Calculated properties

| formula | symmetry | system | functional | remark | result |
|---|---|---|---|---|---|
| Ge dangling bond back-bonded to three Si atoms near the SiO2/relaxed Si0.75Ge0.25(001) interface | - | located in Si0.75Ge0.25, interface 2 at a distance of 0.6 Å | HISS | one site in one model; the same calculation in HSE06 failed its lab check on Si and SiC | transition level above valence band of Si0.75Ge0.25 (0/-1) 1.03 eV |
| Si–N bond cleavage by aqueous HF2⁻ in the silicon nitride cluster model Si(NH2)2F-NHSiH3 | - | no further explicit waters, etchant at 1 mol/L, associative path | ωB97M-V/C-PCM//B3LYP-D4 | this method missed its lab check; the change with temperature is unreliable; probably overstates the barrier, as another protonated group would leave first; with so few waters the separated reactants lie too high, so the etchant seems too reactive; ωB97M-V's Si-N barriers are far below those from measured etch rates | log10 of the Eyring rate per bond in s⁻¹ (80 °C, 1 mol/L of etchant) 6.0 |
| amorphous oxide of In and Zn in the atomic ratio 1:3 | - | O atom (bonded to 1 In and 3 Zn; 3.90 Å from the defect) at interstitial H (charge -1; as H on metal; nearest metals Zn at 1.7 Å, In at 1.9 Å, Zn at 2.6 Å, Zn at 2.8 Å and Zn at 3.2 Å) | r²SCAN | not checked against measurements; a learned potential made the glass; usually not the lowest form at this charge; without the cell's charged background, about 0.2 eV higher per unit of positive charge; with the core hole its sign may differ | initial-state O 1s binding-energy shift (relative to its element's mean in the defect-free film) 0.26 eV; initial-state O 1s binding-energy shift (relative to the same atom without the defect) 0.05 eV |
| rhodium monosilicide | P2_13 | slip along [110] on the (001) plane, cut between adjacent atomic planes with a spacing of 1.43 Å | r²SCAN | not checked against measurements | unstable stacking fault energy (relaxed only along the normal) 2120 mJ/m²; fraction of the slip at the energy's maximum (relaxed only along the normal) 0.71; greatest restoring stress (relaxed only along the normal) 19.59 GPa |